First-principles data

When K2ScCl5 [P4/mmm] is calculated with PBEsol (remark: doubtful), the hole mass (harmonic mean over directions) is 1.414 m_e.
When HgBe4S5 [I-4m2] (-1% uniaxial strain along [110]) is calculated with r2SCAN (remark: without LO-TO splitting), the top optical phonon is 642 cm⁻¹.
When NaZnAsO4 (sodium zinc arsenate) [#82] (ε_[100] = -2%, uniaxial) is calculated with PBEsol, the volume is 14.4 Å³ per atom.
We ran r2SCAN on Ir4LaSr [#216] and found that its volume is 19.0 Å³ per atom.
When ordered Zn2SbI0.5Br0.5 [#82] is calculated with r2SCAN, the energy of formation is -0.37 eV per atom.
When ordered Ba2.5Ca1.5Cd [#1] is calculated with MACE-MPA-0 (machine-learned potential), the energy of formation is -0.10 eV per atom.
We ran r²SCAN+rVV10 on rhombohedral Bi2Te3 [R-3m] (at 3 GPa) and found that its calculated smallest direct gap is 0.468 eV. Measurements on Bi2Te3 (R-3m) at ambient pressure find a smallest direct gap of 0.18 eV.
When Ni4CoFeTa2 [#65] is calculated with PET-OMat-S (machine-learned potential), the bulk modulus is 193 GPa.